Simulation summary

At the DFT (r2SCAN) level, Ca$_3$Au$_2$Al$_7$ in R$\bar{3}$m shows a CIELAB lightness of 81, a CIELAB a* of 2, a b* (CIELAB color) of 1 and a chroma C* of 2.
At the r2SCAN+rVV10 level, As3Se2 in R-3m shows a CIELAB lightness of 74, a CIELAB a* of -3, a b* (CIELAB color) of -6 and a chroma C* of 7.
At the DFT (r2SCAN) level, ZrAu$_6$Al in C2/m shows a CIELAB lightness of 81, a CIELAB a* of 2, a b* (CIELAB color) of 2 and a chroma C* of 3.
At the DFT (r2SCAN) level, Mg$_2$IrIn in P4/mmm shows a CIELAB lightness of 85, a CIELAB a* of -1, a b* (CIELAB color) of 7 and a chroma C* of 7.
At the DFT (r2SCAN) level, YHfPt in Pnma shows a CIELAB lightness of 73, a CIELAB a* of 2, a b* (CIELAB color) of 8 and a chroma C* of 8.
At the DFT (r2SCAN) level, NiSb2 in Pnnm shows a CIELAB lightness of 84, a CIELAB a* of 0.00, a b* (CIELAB color) of 0.00 and a chroma C* of 0.00.
At the DFT (r2SCAN) level, Ti3AgC in Cmcm shows a CIELAB lightness of 75, a CIELAB a* of 1, a b* (CIELAB color) of 6 and a chroma C* of 6.
According to DFT (r2SCAN), BaCu$_2$In$_5$ in Immm has a CIELAB lightness of 87, a CIELAB a* of -1, a b* (CIELAB color) of 3 and a chroma C* of 3.
At the DFT (r2SCAN) level, Y$_2$VCoSi$_2$C in Cm shows a CIELAB lightness of 74, a CIELAB a* of 0.00, a b* (CIELAB color) of 1 and a chroma C* of 1.
At the DFT (r2SCAN) level, La$_3$NiAl$_5$ in P$\bar{6}$2m shows a CIELAB lightness of 80, a CIELAB a* of 1, a b* (CIELAB color) of -2 and a chroma C* of 2.
According to DFT (r2SCAN), Ca$_2$Ag$_3$Sn$_2$ in C2/m has a CIELAB lightness of 81, a CIELAB a* of -1, a b* (CIELAB color) of 4 and a chroma C* of 5.
According to DFT (r2SCAN), Ti4GaGe7 in I-4m2 has a CIELAB lightness of 79, a CIELAB a* of -1, a b* (CIELAB color) of 0.00 and a chroma C* of 1.
At the DFT (r2SCAN) level, Mg$_4$PdPt$_2$ in R$\bar{3}$m shows a CIELAB lightness of 85, a CIELAB a* of 1, a b* (CIELAB color) of 2 and a chroma C* of 3.
According to r2SCAN+rVV10, Ba$_2$Y$_3$S$_6$ in C2/m has a CIELAB lightness of 41, a CIELAB a* of -1, a b* (CIELAB color) of -8 and a chroma C* of 8.
At the DFT (r2SCAN) level, Mg$_6$PtIn$_2$ in P$\bar{6}$2m shows a CIELAB lightness of 90, a CIELAB a* of 1, a b* (CIELAB color) of 1 and a chroma C* of 2.
At the r2SCAN+rVV10 level, Ba$_3$SnO in Imma shows a CIELAB lightness of 69, a CIELAB a* of -1, a b* (CIELAB color) of 6 and a chroma C* of 7.